DFT results

Task: estimate the HSE06 result for InSbTe3 (Cm) (at 0.5 GPa).
Answer: calculated smallest direct gap 1.023 eV

Task: estimate the PBEsol result for InGaAl4N6 (No. 156).
Answer: hole mass (harmonic mean over directions) 0.770 m_e

Task: estimate the AM05 result for K2BaGeO4 (No. 82).
Answer: hole mass (harmonic mean over directions) 7.807 m_e

Task: estimate the PBEsol result for BaCaF4 (No. 166) (-0.75% (11-20) biaxial strain).
Answer: energy relative to the unstrained cell 0.558 meV/atom and mean in-plane stress, positive in tension -0.702 GPa